Calculated properties

Crystal, Symmetry, Method, "ωLO,max [1/cm]"
KBaPS4, Pnma, r2SCAN and r2SCAN+rVV10, 590
orthorhombic ZnSiN2, -, r2SCAN, 1022